Relaxed structures from a DFT study of interstitial O near the interface of Al2SiO5 on GaN(0001)

They can include metastable forms and reference structures, such as a clean host or a free molecule. Learned potentials proposed many of the starting structures, and made any amorphous part.

A periodic cell (Al30Ga75H4N75O77Si15, charge -2), relaxed in r2SCAN:
276
Lattice="11.4785 0 0 -0.4415 11.47 0 0.5053 -0.5656 23.5528" pbc="T T T"
N 3.599 0.919 0.031
N 0.475 1.658 0.043
N 10.294 7.844 0.048
N 1.007 10.135 0.033
N 2.708 3.953 0.091
N 8.09 5.552 0.084
N 7.253 8.611 0.066
N 9.395 10.87 0.08
Ga 8.472 0.726 0.494
Ga 5.397 1.491 0.499
Ga 7.585 3.728 0.538
Ga 3.668 7.539 0.524
Ga 10.693 3.001 0.629
Ga 4.521 4.51 0.586
Ga 1.423 5.282 0.626
Ga 9.898 6.003 0.591
Ga 6.716 6.827 0.633
Ga 0.591 8.332 0.642
Ga 5.86 9.84 0.563
Ga 2.832 10.543 0.573
Ga 2.248 2.182 0.683
Ga 8.96 9.076 0.723
Ga -0.316 11.376 0.709
N 8.482 0.681 2.484
N 5.402 1.438 2.485
N 7.608 3.733 2.515
N 3.626 7.556 2.534
N 5.856 9.875 2.539
N 2.297 2.182 2.613
N 10.698 2.972 2.588
N 4.515 4.491 2.561
N 1.434 5.286 2.584
N 9.838 6.033 2.563
N 6.735 6.804 2.593
N 0.57 8.326 2.584
N 8.96 9.093 2.643
N 2.764 10.609 2.55
N -0.336 11.371 2.633
Ga 6.724 0.182 3.172
Ga 3.649 0.912 3.196
Ga 8.919 2.461 3.173
Ga 5.841 3.222 3.162
Ga 2.755 3.988 3.197
Ga 11.149 4.76 3.215
Ga 8.06 5.518 3.18
Ga 4.952 6.283 3.172
Ga 1.892 7.056 3.231
Ga 10.286 7.806 3.233
Ga 7.168 8.589 3.209
Ga 4.084 9.333 3.177
Ga 1.012 10.106 3.236
Ga 9.362 10.89 3.229
Ga 0.533 1.691 3.251
N 6.724 0.176 5.135
N 8.928 2.452 5.132
N 5.837 3.221 5.122
N 8.057 5.514 5.141
N 4.946 6.282 5.134
N 4.069 9.341 5.145
N 3.632 0.917 5.158
N 0.54 1.68 5.199
N 2.742 3.978 5.158
N 11.146 4.751 5.165
N 1.869 7.054 5.181
N 10.274 7.819 5.182
N 7.163 8.586 5.164
N 0.99 10.108 5.188
N 9.371 10.877 5.178
Ga 11.578 -0.106 5.849
Ga 8.489 0.677 5.801
Ga 5.391 1.446 5.783
Ga 2.313 2.196 5.819
Ga 10.691 2.967 5.793
Ga 7.601 3.727 5.769
Ga 4.512 4.499 5.774
Ga 1.435 5.265 5.808
Ga 9.823 6.031 5.793
Ga 6.711 6.787 5.766
Ga 3.641 7.558 5.808
Ga 0.557 8.331 5.847
Ga 8.933 9.085 5.813
Ga 5.827 9.858 5.788
Ga 2.753 10.606 5.836
N 8.499 0.67 7.748
N 5.372 1.452 7.727
N 10.696 2.963 7.738
N 7.599 3.721 7.719
N 4.5 4.496 7.722
N 9.833 6.037 7.736
N 6.699 6.78 7.71
N 5.811 9.861 7.735
N 11.564 -0.121 7.814
N 2.302 2.187 7.783
N 1.433 5.269 7.754
N 3.633 7.552 7.753
N 0.561 8.346 7.798
N 8.932 9.072 7.768
N 2.733 10.599 7.801
Ga 6.709 0.186 8.342
Ga 8.05 5.524 8.318
Ga 3.634 0.904 8.432
Ga 0.519 1.676 8.406
Ga 8.933 2.462 8.38
Ga 5.818 3.236 8.375
Ga 2.749 3.99 8.4
Ga 11.147 4.747 8.373
Ga 4.937 6.267 8.404
Ga 1.876 7.056 8.436
Ga 10.283 7.815 8.43
Ga 7.137 8.567 8.351
Ga 4.059 9.315 8.449
Ga 0.982 10.109 8.532
Ga 9.344 10.845 8.455
N 8.068 5.539 10.236
N 6.7 0.218 10.253
N 8.94 2.477 10.33
N 5.81 3.251 10.316
N 11.154 4.738 10.311
N 4.928 6.239 10.348
N 7.099 8.556 10.269
N 3.627 0.891 10.399
N 0.494 1.664 10.356
N 2.737 3.983 10.356
N 1.876 7.052 10.362
N 10.318 7.809 10.377
N 4.049 9.285 10.398
N 9.293 10.823 10.439
N 0.964 10.137 10.542
Ga 2.275 2.188 10.903
Ga 7.595 3.787 10.87
Ga 9.821 6.024 10.895
Ga 6.704 6.768 10.889
Ga 5.826 9.875 10.899
Ga 8.423 0.7 10.964
Ga 5.393 1.448 10.953
Ga 10.694 2.981 10.983
Ga 1.429 5.28 10.963
Ga 8.865 8.98 11.035
Ga 11.478 -0.091 11.091
Ga 4.492 4.497 11.065
Ga 3.634 7.498 11.139
Ga 0.59 8.302 11.16
Ga 2.797 10.567 11.177
H 8.667 8.448 12.444
O 5.938 10.424 12.587
O 7.568 3.822 12.713
O 9.761 5.614 12.721
O 6.801 6.375 12.663
O 8.33 1.101 12.808
O 5.437 1.802 12.805
O 2.216 2.091 12.756
O 1.187 5.411 12.829
O 11.077 0.383 12.909
O 11.088 3.12 12.859
O 4.16 4.139 12.91
O 3.595 6.984 12.89
O 1.077 8.164 12.937
O 3.24 10.402 12.94
Al 7.092 2.256 13.413
Al 11.152 4.792 13.476
Al 0.606 1.77 13.553
Al 3.847 2.219 13.63
Al 8.156 5.431 13.551
Al 2.083 6.709 13.747
Al 9.486 0.195 13.868
O 8.09 10.13 13.931
O 10.392 8.896 13.995
Si 6.41 10.116 14.067
Al 6.312 7.066 14.251
Si 4.272 4.775 14.438
Si 2.811 10.762 14.448
O 5.878 8.677 14.541
Si 0.421 8.762 14.532
O 3.395 0.877 14.645
O 8.084 7.083 14.581
O 1.314 10.133 14.598
Al 8.85 8.668 14.734
O 5.571 5.598 14.83
O 8.592 4.558 15.01
O 7.104 2.425 15.073
O 4.114 3.248 15.129
O 2.967 5.508 15.102
O 1.068 7.312 15.105
O 6.472 -0.252 15.151
O 0.768 1.736 15.222
O 11.148 5.049 15.201
O 9.666 0.85 15.412
O 3.586 10.325 15.886
Si 9.762 4.793 16.016
O 11.266 8.764 16.316
O 8.586 9.302 16.298
Al 5.595 -0.332 16.644
Si 6.718 2.485 16.578
Al 1.197 0.979 16.666
Al 11.505 6.962 16.713
Al 3.69 2.478 16.787
O 5.36 1.573 16.855
O 10.079 3.448 16.943
O 9.732 6.206 16.928
Al 9.548 1.428 16.985
O 1.838 3.459 17.006
Al 2.812 5.102 16.963
O 0.868 10.779 17.059
O 6.671 3.931 17.244
O 2.826 1.077 17.375
O 1.378 5.989 17.408
O 7.823 1.657 17.519
Al 2.663 10.675 17.464
Al 0.261 3.36 17.713
O 4.076 3.967 17.735
Si 8.157 9.75 17.735
O 6.535 10.15 17.725
O 3.749 6.649 17.795
O 6.612 6.796 17.785
Si 0.363 9.335 17.839
O 11.313 1.482 17.897
O 2.085 9.073 18.083
O 9.372 -0.234 18.153
Al 8.374 6.761 18.197
O 4.25 10.865 18.253
O 0.13 7.745 18.388
Al 1.979 7.318 18.516
Al 5.611 4.139 18.599
Si 5.192 6.925 18.561
O 8.459 8.479 18.709
O 11.164 10.142 19.094
Al 10.786 0.14 19.174
O 11.33 4.111 19.249
O 8.814 5.33 19.238
Al 5.476 10.088 19.207
Al 7.544 1.728 19.35
O 4.987 8.335 19.381
O 9.138 2.571 19.503
O 6.217 2.836 19.644
O 5.353 5.601 19.604
Si 9.743 4.118 19.677
O 7.143 0.073 19.934
O 2.126 6.978 20.164
O 10.683 0.897 20.865
O 5.377 10.072 21.099
O 1.732 -0.377 21.281
O 1.423 2.562 21.298
O 10.08 3.829 21.318
O 2.347 4.721 21.337
O 9.381 7.327 21.294
O 7.642 1.923 21.366
O 4.618 2.6 21.422
O 6.394 7.496 21.364
O 2.968 9.092 21.383
O 8.063 9.875 21.363
Al 9.428 2.135 21.492
Si 6.249 2.921 21.502
Al 0.448 4.231 21.51
O 6.728 4.462 21.514
Al 5.715 5.873 21.499
O 0.212 5.989 21.452
Si 2.503 6.337 21.548
Al 4.642 8.453 21.453
O 0.247 8.645 21.459
Si 6.784 10.836 21.473
O 4.111 6.687 21.575
Al 0.816 0.985 21.726
Al 7.946 8.163 21.718
Al 3.054 3.189 21.793
Si 10.877 7.312 21.82
Si 1.532 9.591 21.794
H 4.06 0.352 22.562
H 8.556 4.997 22.617
H 9.905 10.225 22.613
N 7.197 -0.338 23.268
N 9.476 1.927 23.415
N 6.322 2.688 23.43
N 2.331 6.511 23.39
N 11.706 4.16 23.499
N 5.504 5.704 23.549
N 4.654 8.74 23.489

A periodic cell (Al30Ga75H4N75O77Si15), relaxed in r2SCAN:
276
Lattice="11.4785 0 0 -0.4415 11.47 0 0.5053 -0.5656 23.5528" pbc="T T T"
N 3.588 0.929 0.036
N 7.234 8.595 0.037
N 0.459 1.672 0.076
N 2.685 3.965 0.098
N 8.068 5.556 0.077
N 10.279 7.853 0.088
N 1.006 10.155 0.08
N 9.379 10.876 0.085
Ga 8.459 0.735 0.49
Ga 5.387 1.498 0.492
Ga 7.567 3.735 0.544
Ga 4.499 4.519 0.589
Ga 9.863 6.014 0.631
Ga 6.678 6.821 0.617
Ga 3.643 7.549 0.576
Ga 5.849 9.831 0.554
Ga 2.829 10.563 0.612
Ga 2.24 2.19 0.699
Ga 10.675 3.008 0.661
Ga 1.411 5.282 0.682
Ga 0.575 8.352 0.697
Ga 8.924 9.086 0.73
Ga -0.338 11.389 0.738
N 8.47 0.694 2.476
N 5.396 1.447 2.476
N 7.596 3.743 2.513
N 5.846 9.882 2.523
N 2.29 2.193 2.622
N 10.685 2.984 2.604
N 4.505 4.501 2.558
N 1.424 5.293 2.615
N 9.821 6.043 2.583
N 6.715 6.809 2.577
N 3.617 7.567 2.557
N 0.558 8.34 2.619
N 8.941 9.104 2.645
N 2.761 10.621 2.571
N -0.349 11.383 2.651
Ga 6.715 0.189 3.165
Ga 3.647 0.929 3.203
Ga 8.905 2.47 3.178
Ga 5.832 3.23 3.161
Ga 2.752 3.994 3.211
Ga 11.133 4.769 3.232
Ga 8.038 5.527 3.184
Ga 4.945 6.288 3.183
Ga 10.266 7.822 3.245
Ga 7.15 8.593 3.205
Ga 4.084 9.346 3.19
Ga 9.344 10.902 3.23
Ga 0.525 1.706 3.26
Ga 1.883 7.067 3.251
Ga 1.005 10.124 3.252
N 6.72 0.184 5.128
N 8.921 2.465 5.133
N 5.833 3.231 5.121
N 8.045 5.526 5.141
N 4.946 6.29 5.138
N 4.073 9.354 5.15
N 3.631 0.934 5.16
N 0.537 1.698 5.203
N 2.743 3.989 5.164
N 11.14 4.761 5.172
N 1.868 7.065 5.191
N 10.265 7.832 5.187
N 7.154 8.594 5.157
N 0.988 10.126 5.196
N 9.362 10.893 5.174
Ga 11.57 -0.087 5.835
Ga 8.48 0.692 5.796
Ga 5.393 1.456 5.778
Ga 2.311 2.209 5.818
Ga 10.684 2.978 5.794
Ga 7.596 3.738 5.767
Ga 4.511 4.509 5.775
Ga 1.43 5.272 5.801
Ga 9.813 6.039 5.783
Ga 6.707 6.802 5.771
Ga 3.644 7.57 5.801
Ga 0.554 8.345 5.833
Ga 8.92 9.102 5.799
Ga 5.83 9.869 5.791
Ga 2.757 10.622 5.825
N 8.495 0.688 7.745
N 5.381 1.462 7.725
N 10.694 2.977 7.742
N 7.599 3.733 7.719
N 4.502 4.511 7.725
N 1.434 5.274 7.746
N 9.828 6.038 7.722
N 6.704 6.799 7.719
N 3.645 7.566 7.743
N 5.825 9.871 7.743
N 11.562 -0.095 7.797
N 2.304 2.203 7.784
N 0.566 8.36 7.783
N 8.927 9.095 7.75
N 2.748 10.617 7.787
Ga 6.715 0.197 8.346
Ga 8.048 5.534 8.309
Ga 3.641 0.923 8.413
Ga 0.521 1.697 8.397
Ga 8.933 2.474 8.376
Ga 5.821 3.247 8.361
Ga 2.752 4.005 8.392
Ga 11.149 4.76 8.359
Ga 4.943 6.282 8.398
Ga 1.889 7.059 8.387
Ga 10.271 7.825 8.363
Ga 7.151 8.582 8.363
Ga 4.07 9.329 8.428
Ga 9.346 10.867 8.429
Ga 0.989 10.141 8.471
N 8.069 5.546 10.233
N 6.71 0.225 10.267
N 8.946 2.488 10.334
N 5.813 3.262 10.305
N 11.164 4.754 10.309
N 1.896 7.054 10.316
N 10.303 7.811 10.298
N 7.139 8.569 10.301
N 3.639 0.916 10.382
N 0.502 1.691 10.358
N 2.741 4.005 10.359
N 4.937 6.259 10.352
N 4.069 9.3 10.379
N 9.307 10.853 10.409
N 0.978 10.174 10.479
Ga 5.405 1.464 10.938
Ga 2.286 2.206 10.885
Ga 7.595 3.791 10.851
Ga 9.826 6.039 10.85
Ga 6.714 6.778 10.885
Ga 0.58 8.325 10.931
Ga 5.842 9.884 10.901
Ga 11.486 -0.066 11.048
Ga 8.438 0.711 10.964
Ga 10.697 3.003 10.976
Ga 4.502 4.508 11.035
Ga 1.432 5.302 10.95
Ga 8.905 9.013 11.008
Ga 3.638 7.524 11.106
Ga 2.812 10.592 11.113
H 9.004 8.622 12.48
O 6.007 10.359 12.608
O 2.236 2.094 12.747
O 7.563 3.825 12.697
O 9.78 5.663 12.693
O 6.832 6.404 12.669
O 0.974 8.209 12.727
O 8.355 1.085 12.83
O 5.462 1.807 12.799
O 1.185 5.457 12.85
O 11.094 0.368 12.9
O 11.101 3.152 12.88
O 4.179 4.157 12.899
O 3.58 7.074 12.882
O 3.305 10.454 12.878
Al 7.117 2.255 13.415
Al 0.618 1.774 13.516
Al 11.137 4.831 13.467
Al 8.178 5.425 13.5
Al 3.872 2.235 13.594
Al 2.17 6.642 13.781
Al 9.511 0.176 13.878
O 8.145 10.087 13.993
Si 6.459 10.082 14.092
Si 0.561 8.824 14.164
Al 6.356 7.051 14.273
Si 4.309 4.756 14.429
O 10.498 8.89 14.44
Si 2.88 10.801 14.378
O 1.347 10.201 14.457
O 3.457 0.902 14.649
O 8.131 7.041 14.602
O 5.936 8.655 14.615
O 5.584 5.595 14.84
Al 8.845 8.635 14.835
O 8.705 4.476 14.885
O 1.156 7.525 15.035
O 7.131 2.392 15.087
O 4.118 3.246 15.12
O 2.975 5.497 15.068
O 6.505 -0.277 15.163
O 0.777 1.717 15.189
O 11.152 5.243 15.231
O 9.721 0.742 15.46
O 3.583 10.29 15.827
Si 9.734 4.75 16.019
Al 11.54 6.751 16.367
O 8.601 9.224 16.406
Al 5.632 -0.37 16.647
Al 1.085 0.841 16.586
Si 6.703 2.442 16.584
Al 3.659 2.39 16.73
O 5.335 1.525 16.84
O 10.103 3.371 16.847
Al 2.788 5.015 16.916
O 9.667 6.113 16.94
O 0.763 10.606 16.907
Al 9.509 1.34 17.011
O 1.786 3.476 16.956
O 6.639 3.896 17.231
O 2.718 0.986 17.297
O 1.438 6.105 17.268
O 11.167 8.198 17.266
Al 2.672 10.648 17.37
O 7.802 1.611 17.545
Al 0.237 3.258 17.684
O 4.03 3.891 17.712
O 3.812 6.614 17.727
O 6.649 6.775 17.747
Si 8.152 9.691 17.828
O 6.542 10.133 17.77
O 11.309 1.4 17.888
Si 0.424 9.396 17.977
O 2.085 9.069 18.1
O 9.391 -0.299 18.227
Al 8.391 6.725 18.204
O 4.227 10.823 18.207
Al 2.235 7.304 18.334
Si 5.253 6.904 18.536
Al 5.567 4.093 18.587
O 8.438 8.425 18.813
O 11.319 4.129 19.14
Al 10.779 0.125 19.249
Al 5.437 10.062 19.214
O 11.27 10.167 19.221
O 8.804 5.316 19.265
O 4.954 8.311 19.306
Al 7.543 1.74 19.399
O 0.762 7.303 19.443
O 9.166 2.568 19.487
O 6.19 2.822 19.638
O 5.327 5.582 19.561
Si 9.768 4.118 19.651
O 7.127 0.084 19.981
O 2.098 7.032 20.1
O 10.682 0.903 20.897
O 5.345 10.032 21.08
O 1.761 -0.332 21.327
O 1.402 2.579 21.328
O 10.147 3.865 21.289
O 2.326 4.725 21.318
O 9.415 7.254 21.316
O 8.034 9.81 21.341
O 7.66 2.005 21.352
O 4.6 2.604 21.421
O 6.324 7.478 21.358
O 2.905 9.07 21.379
Al 9.437 2.171 21.513
Si 6.23 2.942 21.513
O 6.66 4.492 21.503
Al 5.604 5.871 21.498
O 3.96 6.693 21.482
Al 4.581 8.444 21.512
Si 6.765 10.782 21.476
Al 0.47 4.228 21.61
O 0.437 6.091 21.603
Si 2.326 6.332 21.641
O 0.187 8.737 21.562
Al 7.927 8.091 21.685
Al 0.811 1.003 21.774
Al 3.045 3.198 21.805
Si 10.893 7.356 21.884
Si 1.516 9.638 21.858
H 4.038 0.357 22.569
H 8.544 5.009 22.609
H 9.903 10.224 22.62
N 7.185 -0.343 23.247
N 9.469 1.945 23.418
N 6.307 2.699 23.423
N 11.687 4.178 23.538
N 5.445 5.721 23.526
N 2.321 6.521 23.458
N 4.625 8.74 23.494

A periodic cell (Al30Ga75H4N75O77Si15), relaxed in r2SCAN:
276
Lattice="11.4785 0 0 -0.4415 11.47 0 0.5053 -0.5656 23.5528" pbc="T T T"
N 3.589 0.929 0.037
N 7.235 8.595 0.038
N 0.459 1.672 0.077
N 2.686 3.965 0.098
N 8.068 5.556 0.078
N 10.279 7.853 0.089
N 1.007 10.155 0.081
N 9.38 10.876 0.086
Ga 8.46 0.735 0.49
Ga 5.388 1.497 0.493
Ga 7.568 3.735 0.544
Ga 4.499 4.519 0.589
Ga 9.864 6.014 0.631
Ga 6.678 6.821 0.617
Ga 3.643 7.549 0.576
Ga 5.85 9.83 0.554
Ga 2.83 10.563 0.613
Ga 2.241 2.19 0.699
Ga 10.676 3.008 0.662
Ga 1.411 5.282 0.682
Ga 0.576 8.352 0.698
Ga 8.924 9.086 0.73
Ga -0.337 11.389 0.739
N 8.47 0.694 2.476
N 5.397 1.447 2.477
N 7.597 3.743 2.514
N 5.847 9.881 2.524
N 2.291 2.193 2.623
N 10.685 2.984 2.604
N 4.506 4.501 2.559
N 1.424 5.293 2.615
N 9.821 6.043 2.583
N 6.716 6.809 2.577
N 3.617 7.567 2.557
N 0.559 8.34 2.619
N 8.941 9.103 2.645
N 2.761 10.621 2.571
N -0.349 11.383 2.652
Ga 6.715 0.188 3.166
Ga 3.647 0.929 3.203
Ga 8.905 2.47 3.179
Ga 5.832 3.229 3.162
Ga 2.752 3.994 3.212
Ga 11.134 4.769 3.233
Ga 8.039 5.527 3.184
Ga 4.945 6.288 3.183
Ga 10.266 7.821 3.245
Ga 7.15 8.592 3.206
Ga 4.085 9.346 3.191
Ga 9.344 10.902 3.231
Ga 0.526 1.705 3.261
Ga 1.883 7.066 3.252
Ga 1.005 10.124 3.253
N 6.72 0.183 5.129
N 8.922 2.465 5.134
N 5.833 3.231 5.121
N 8.045 5.526 5.141
N 4.946 6.29 5.138
N 3.632 0.934 5.16
N 0.537 1.698 5.204
N 2.743 3.989 5.165
N 11.14 4.761 5.172
N 1.868 7.064 5.192
N 10.265 7.831 5.188
N 7.154 8.594 5.157
N 4.073 9.354 5.15
N 0.989 10.126 5.196
N 9.362 10.893 5.175
Ga 11.57 -0.087 5.836
Ga 8.48 0.691 5.797
Ga 5.394 1.456 5.779
Ga 2.311 2.208 5.819
Ga 10.684 2.978 5.794
Ga 7.596 3.738 5.767
Ga 4.512 4.509 5.776
Ga 1.431 5.272 5.802
Ga 9.813 6.038 5.783
Ga 6.708 6.801 5.771
Ga 3.645 7.57 5.801
Ga 0.554 8.345 5.834
Ga 8.921 9.102 5.799
Ga 5.831 9.869 5.792
Ga 2.758 10.622 5.826
N 8.496 0.687 7.745
N 5.382 1.462 7.725
N 10.694 2.977 7.742
N 7.599 3.733 7.719
N 4.503 4.511 7.726
N 1.434 5.274 7.746
N 9.828 6.038 7.723
N 6.704 6.798 7.719
N 3.645 7.565 7.743
N 5.825 9.87 7.743
N 11.563 -0.095 7.798
N 2.304 2.203 7.785
N 0.566 8.359 7.784
N 8.927 9.095 7.751
N 2.748 10.617 7.787
Ga 6.715 0.197 8.346
Ga 8.049 5.533 8.309
Ga 3.642 0.923 8.413
Ga 0.521 1.696 8.397
Ga 8.933 2.474 8.376
Ga 5.821 3.247 8.361
Ga 2.752 4.004 8.392
Ga 11.15 4.76 8.36
Ga 4.944 6.281 8.398
Ga 1.889 7.059 8.387
Ga 10.271 7.825 8.364
Ga 7.152 8.581 8.363
Ga 4.07 9.329 8.428
Ga 9.346 10.867 8.429
Ga 0.99 10.141 8.471
N 8.069 5.545 10.233
N 6.711 0.225 10.267
N 8.946 2.488 10.335
N 5.813 3.262 10.305
N 11.165 4.753 10.309
N 1.897 7.054 10.317
N 10.304 7.811 10.298
N 7.139 8.569 10.301
N 3.639 0.916 10.382
N 0.502 1.691 10.359
N 2.741 4.004 10.359
N 4.937 6.259 10.352
N 4.069 9.3 10.38
N 9.307 10.852 10.409
N 0.979 10.174 10.479
Ga 5.405 1.464 10.938
Ga 2.287 2.205 10.885
Ga 7.595 3.791 10.851
Ga 9.826 6.039 10.851
Ga 6.714 6.778 10.885
Ga 0.58 8.324 10.931
Ga 5.842 9.884 10.901
Ga 11.486 -0.067 11.048
Ga 8.438 0.711 10.964
Ga 10.697 3.002 10.976
Ga 4.502 4.507 11.035
Ga 1.433 5.301 10.95
Ga 8.906 9.013 11.009
Ga 3.639 7.524 11.107
Ga 2.812 10.592 11.114
H 9.005 8.623 12.48
O 6.008 10.358 12.608
O 2.236 2.094 12.748
O 7.564 3.824 12.698
O 9.78 5.663 12.694
O 6.832 6.404 12.67
O 0.976 8.209 12.728
O 8.355 1.084 12.83
O 5.462 1.807 12.799
O 1.185 5.456 12.85
O 11.094 0.367 12.901
O 11.101 3.151 12.88
O 4.179 4.156 12.899
O 3.581 7.074 12.883
O 3.305 10.455 12.878
Al 7.117 2.255 13.415
Al 0.618 1.774 13.516
Al 11.138 4.83 13.467
Al 8.178 5.425 13.5
Al 3.872 2.234 13.595
Al 2.17 6.643 13.781
Al 9.511 0.176 13.879
O 8.145 10.087 13.994
Si 6.459 10.081 14.093
Si 0.562 8.824 14.165
Al 6.356 7.051 14.273
Si 4.309 4.756 14.429
O 10.498 8.89 14.439
Si 2.88 10.802 14.379
O 1.348 10.2 14.458
O 8.131 7.041 14.602
O 5.935 8.655 14.615
O 3.457 0.903 14.65
O 5.584 5.595 14.84
Al 8.846 8.634 14.836
O 8.705 4.476 14.886
O 1.155 7.524 15.036
O 7.131 2.391 15.087
O 4.119 3.246 15.121
O 2.975 5.497 15.068
O 6.505 -0.277 15.163
O 0.777 1.715 15.189
O 11.152 5.242 15.231
O 9.72 0.742 15.46
O 3.584 10.29 15.827
Si 9.734 4.749 16.02
Al 11.54 6.75 16.368
O 8.602 9.223 16.407
Al 5.633 -0.371 16.648
Al 1.085 0.841 16.587
Si 6.703 2.442 16.584
Al 3.66 2.389 16.73
O 5.336 1.524 16.84
O 10.103 3.37 16.847
Al 2.788 5.014 16.916
O 9.667 6.112 16.941
O 0.764 10.606 16.907
Al 9.509 1.339 17.012
O 1.786 3.475 16.955
O 6.639 3.895 17.232
O 2.719 0.986 17.297
O 1.438 6.104 17.268
O 11.168 8.197 17.266
Al 2.673 10.647 17.371
O 7.802 1.611 17.545
Al 0.237 3.257 17.684
O 4.03 3.89 17.712
O 3.813 6.613 17.727
O 6.65 6.774 17.748
Si 8.152 9.691 17.829
O 6.542 10.132 17.77
O 11.309 1.399 17.888
Si 0.425 9.396 17.977
O 2.086 9.069 18.1
O 9.391 -0.3 18.227
Al 8.391 6.724 18.205
O 4.227 10.822 18.207
Al 2.236 7.304 18.334
Si 5.253 6.903 18.536
Al 5.566 4.093 18.587
O 8.439 8.424 18.814
O 11.319 4.128 19.139
Al 10.779 0.125 19.249
Al 5.438 10.061 19.214
O 11.271 10.167 19.222
O 8.805 5.316 19.265
O 4.954 8.311 19.307
Al 7.543 1.74 19.4
O 0.762 7.303 19.444
O 9.167 2.568 19.487
O 6.19 2.821 19.638
O 5.327 5.581 19.561
Si 9.769 4.118 19.651
O 7.128 0.084 19.981
O 2.098 7.032 20.101
O 10.682 0.903 20.898
O 5.346 10.031 21.08
O 1.761 -0.332 21.327
O 1.402 2.579 21.329
O 10.148 3.865 21.289
O 2.326 4.725 21.319
O 9.415 7.254 21.316
O 8.034 9.809 21.341
O 7.661 2.005 21.352
O 4.6 2.604 21.421
O 6.325 7.477 21.358
O 2.906 9.07 21.379
Al 9.438 2.171 21.513
Si 6.23 2.942 21.514
O 6.66 4.492 21.504
Al 5.605 5.871 21.499
O 3.961 6.693 21.482
Al 4.582 8.444 21.513
Si 6.766 10.781 21.476
Al 0.47 4.228 21.611
O 0.437 6.091 21.604
Si 2.326 6.332 21.641
O 0.188 8.736 21.563
Al 7.927 8.091 21.685
Al 0.811 1.003 21.775
Al 3.046 3.198 21.806
Si 10.893 7.356 21.885
Si 1.517 9.638 21.859
H 4.037 0.357 22.569
H 8.545 5.01 22.61
H 9.904 10.224 22.621
N 7.186 -0.343 23.247
N 9.469 1.945 23.418
N 6.307 2.698 23.424
N 11.688 4.178 23.538
N 5.446 5.721 23.526
N 2.321 6.52 23.458
N 4.625 8.74 23.494
